r²SCAN gives Al₄AgMgBa₂ (C2/m, no. 12) (-1.6% [010] uniaxial strain) an atomic volume of 28.3 A^3/atom.
GGA-PBEsol gives Ge₂ZrSnO₆ (Pm, no. 6) an atomic volume of 13.7 A^3/atom.
GGA-PBEsol gives Sn₂In₂Au₅ (P3̄m1, no. 164) an atomic volume of 21.4 A^3/atom.
AM05 predicts that Zn₃BeSe₂Te₂ (Pmm2, no. 25) has an atomic volume of 23.8 A^3/atom.
TM predicts that Ti₂LaB₂ (I4/mmm, no. 139) has an atomic volume of 16.6 A^3/atom.
r²SCAN predicts that GaTaZrC (P6̄m2, no. 187) has an atomic volume of 15.5 A^3/atom.
HSE gives GeTiO3 (P4mm) (at 4 GPa) an atomic volume of 12.0 A^3/atom.
PET-MAD-S 1.6 (machine-learned potential) predicts that BiCu₂In₂Sb (P4̄m2, no. 115) (at 4 GPa) has an atomic volume of 21.8 A^3/atom.